DFT results

r2SCAN+rVV10 gives the band of the bend of SiH bonded to three C (10 modes per cell) at the reacting site before the step Si-H* + Hf(NMe2)4 → Si-Hf(NMe2)3* + HNMe2 on 4H-SiC(0001) surface with each topmost Si atom terminated by one H (1.0 nm² cell) a lowest harmonic normal-mode frequency within the band of 775 1/cm and a highest harmonic frequency in the band of 808 1/cm.